DFT results

In-Ga-Zn oxide (amorphous, 5:1:3 metal atomic ratio), In atom (bonded to 5 O and 1 H; to 5 O without the defect; 1.94 Å from the defect) at interstitial H (charge -1; as H on metal; nearest metals Zn at 1.7 Å, In at 1.9 Å, In at 2.7 Å, In at 3.3 Å and Ga at 3.3 Å) | LAK on r2SCAN geometries (remark: such values missed their lab check, which had only other elements; a learned potential made the glass; usually not the lowest form at this charge) | quadrupole coupling constant C_Q of ¹¹⁵In 212 MHz
amorphous In-Zn-O with In:Zn = 2:1, In atom (bonded to 6 O; 2.73 Å from the defect) at interstitial H (charge -1; as a hydroxyl; nearest metals In at 2.4 Å, In at 2.7 Å, In at 2.7 Å, In at 3.3 Å and In at 3.4 Å) | HSE06 on r2SCAN geometries (remark: such values missed their lab check, which had only other elements; a learned potential made the glass; it may ionize in a larger cell; metals trap two of the electrons, and in HSE06 such forms are almost never as stable as charge +1; the sign means little, as η is near 1) | quadrupole coupling constant C_Q of ¹¹⁵In -184 MHz
In-Ga-Zn oxide (amorphous, 3:2:1 metal atomic ratio), In atom (bonded to 6 O at 2.07 to 2.46 Å), quenched sample no. 3, free of defects | r2SCAN with semicore states (remark: such values missed their lab check, which had only other elements; a learned potential made the glass) | quadrupole coupling constant C_Q of ¹¹⁵In 308 MHz
amorphous In-Ga-Zn oxide (In:Ga:Zn = 3:1:2), In atom (bonded to 6 O; 3.86 Å from the defect) at an O vacancy holding one H (charge +1; as H on metal; the missing O was bonded to 1 In and 2 Zn; nearest metals Zn at 1.9 Å, Zn at 2.0 Å, In at 2.1 Å, In at 3.3 Å and Ga at 3.4 Å) | LAK on r2SCAN geometries (remark: such values missed their lab check, which had only other elements; a learned potential made the glass) | quadrupole coupling constant C_Q of ¹¹⁵In -218 MHz
amorphous In-Ga-Zn oxide (In:Ga:Zn = 3:1:1), In atom (bonded to 5 O at 2.04 to 2.21 Å), defect-free, quenched sample 6 | r2SCAN with semicore states (remark: such values missed their lab check, which had only other elements; a learned potential made the glass) | quadrupole coupling constant C_Q of ¹¹⁵In 164 MHz
amorphous In-Ga-O with In:Ga = 2:1, In atom (bonded to 6 O; 3.40 Å from the defect) at interstitial H (charge -1; as H on metal; nearest metals Ga at 1.5 Å, In at 2.5 Å, Ga at 2.6 Å, Ga at 3.1 Å and In at 3.4 Å) | DFT-r2SCAN (remark: such values missed their lab check, which had only other elements; a learned potential made the glass; usually not the lowest form at this charge; includes a lasting rearrangement of the glass; the sign means little, as η is near 1) | quadrupole coupling constant C_Q of ¹¹⁵In 233 MHz | η (EFG) 0.97
amorphous InGaZnO4 of low density (5.24 g/cm³), In atom (bonded to 4 O; 3.14 Å from the defect) at an O vacancy with one H 2.1 Å away (charge -1; as H on metal; the missing O was bonded to 2 Ga and 1 Zn; the metals nearest to the vacant site are Ga at 1.4 Å, Ga at 1.4 Å, Zn at 1.9 Å, Ga at 3.8 Å and In at 3.8 Å) | LAK on r2SCAN geometries (remark: such values missed their lab check, which had only other elements; a learned potential made the glass; metals trap two of the electrons, and in HSE06 such forms are almost never as stable as charge +1) | quadrupole coupling constant C_Q of ¹¹⁵In 224 MHz
amorphous In-Ga-O with In:Ga = 3:1, In atom (bonded to 6 O; 3.92 Å from the defect) at an O vacancy (charge +2; the missing O was bonded to 2 In and 1 Ga; nearest metals Ga at 2.3 Å, In at 2.5 Å, In at 2.5 Å, Ga at 2.6 Å and In at 2.9 Å) | HSE06 on r2SCAN geometries (remark: such values missed their lab check, which had only other elements; a learned potential made the glass) | quadrupole coupling constant C_Q of ¹¹⁵In -187 MHz
amorphous In-Ga-Zn oxide (In:Ga:Zn = 2:3:1), In atom (with a share of the trapped electrons; neighbours O at 2.13, 2.16, 2.41 and 2.50 Å; nearest metal In at 2.92 Å; 2.57 Å from the defect) at interstitial H (charge -1; as a hydroxyl; nearest metals Ga at 2.4 Å, Ga at 2.5 Å, In at 2.6 Å, Ga at 2.7 Å and In at 2.9 Å) | LAK on r2SCAN geometries (remark: such values missed their lab check, which had only other elements; a learned potential made the glass; it may ionize in a larger cell; metals trap two of the electrons, and in HSE06 such forms are almost never as stable as charge +1) | quadrupole coupling constant C_Q of ¹¹⁵In 268 MHz | η (EFG) 0.85
In-Ga-Zn oxide (amorphous, 4:1:1 metal atomic ratio), In atom (bonded to 6 O; 3.87 Å from the defect) at interstitial H (charge -1; as H on metal; nearest metals In at 1.9 Å, In at 2.0 Å, In at 2.7 Å, In at 2.9 Å and In at 3.5 Å) | HSE06 on r2SCAN geometries (remark: such values missed their lab check, which had only other elements; a learned potential made the glass; usually not the lowest form at this charge) | quadrupole coupling constant C_Q of ¹¹⁵In -223 MHz
In-Ga-Zn oxide (amorphous, 10:1:1 metal atomic ratio), In atom (bonded to 6 O; 3.24 Å from the defect) at interstitial H (charge -1; as H on metal; nearest metals In at 1.8 Å, Zn at 2.2 Å, In at 2.8 Å, In at 3.2 Å and In at 3.2 Å) | LAK on r2SCAN geometries (remark: such values missed their lab check, which had only other elements; a learned potential made the glass; usually not the lowest form at this charge; includes a lasting rearrangement of the glass) | quadrupole coupling constant C_Q of ¹¹⁵In 208 MHz
In-Ga-Zn oxide (amorphous, 2:1:3 metal atomic ratio), In atom (bonded to 5 O; 2.90 Å from the defect) at interstitial H (charge -1; as a hydroxyl; nearest metals Ga at 2.3 Å, In at 2.7 Å, Zn at 2.7 Å, In at 2.9 Å and In at 3.0 Å) | HSE06 on r2SCAN geometries (remark: such values missed their lab check, which had only other elements; a learned potential made the glass; the structure isn't a minimum in HSE06; it may ionize in a larger cell; metals trap two of the electrons, and in HSE06 such forms are almost never as stable as charge +1) | quadrupole coupling constant C_Q of ¹¹⁵In -238 MHz
amorphous In-Zn-O with In:Zn = 1:2, In atom (with a share of the trapped electrons; neighbours O at 2.06, 2.07, 2.23 and 2.27 Å; nearest metal In at 2.66 Å; 2.91 Å from the defect) at interstitial H (charge -1; as a hydroxyl; nearest metals Zn at 2.4 Å, Zn at 2.5 Å, In at 2.9 Å, Zn at 3.0 Å and In at 3.1 Å) | HSE06 on r2SCAN geometries (remark: such values missed their lab check, which had only other elements; a learned potential made the glass; it may ionize in a larger cell; metals trap two of the electrons, and in HSE06 such forms are almost never as stable as charge +1; includes a lasting rearrangement of the glass; the sign means little, as η is near 1) | quadrupole coupling constant C_Q of ¹¹⁵In -342 MHz | η (EFG) 0.95
amorphous In-Zn-O with In:Zn = 5:1, In atom (bonded to 6 O; 2.86 Å from the defect) at interstitial H (charge -1; as a hydroxyl; nearest metals In at 2.5 Å, In at 2.5 Å, In at 2.6 Å, In at 2.9 Å and In at 2.9 Å) | DFT-r2SCAN (remark: such values missed their lab check, which had only other elements; a learned potential made the glass; the structure isn't a minimum in HSE06; it may ionize in a larger cell; metals trap two of the electrons, and in HSE06 such forms are almost never as stable as charge +1; includes a lasting rearrangement of the glass) | quadrupole coupling constant C_Q of ¹¹⁵In 391 MHz | η (EFG) 0.58
amorphous In2O3, In atom (bonded to 6 O; 2.15 Å from the defect) at an O vacancy (charge +2; the missing O was bonded to 4 In; nearest metals In at 2.1 Å, In at 2.3 Å, In at 2.6 Å, In at 2.7 Å and In at 3.3 Å) | HSE06 on r2SCAN geometries (remark: such values missed their lab check, which had only other elements; a learned potential made the glass) | quadrupole coupling constant C_Q of ¹¹⁵In -201 MHz
amorphous In-Ga-O with In:Ga = 1:2, In atom (with a share of the trapped electrons; neighbours O at 2.12, 2.15, 2.22 and 2.25 Å; nearest metal Ga at 2.64 Å; 3.7 Å from the defect) at interstitial H (charge -1; as a hydroxyl; nearest metals Ga at 2.4 Å, Ga at 2.5 Å, Ga at 2.8 Å, In at 2.9 Å and In at 3.2 Å) | LAK on r2SCAN geometries (remark: such values missed their lab check, which had only other elements; a learned potential made the glass; metals trap two of the electrons, and in HSE06 such forms are almost never as stable as charge +1; includes a lasting rearrangement of the glass) | quadrupole coupling constant C_Q of ¹¹⁵In -264 MHz | η (EFG) 0.14